Computed values

freestanding HfO₂ membrane with (010) faces and 6 cation layers, derived from the polar oIII polymorph (Pca2_1), polar axis c, 2×1 cell, bare, doped with 2 La for Hf and 1 O vacancy per 53 Å² cell, dopants in the second cation layer at the face with the higher vacuum level before doping by LDA on r2SCAN+rVV10 geometries (remark: not checked against measurements) → dopant solution energy (source: hexagonal La₂O₃, sink: monoclinic HfO₂) -0.536 eV per La, change in vacuum level difference upon doping (initially higher-E_vac face minus initially lower-E_vac face) -0.41 eV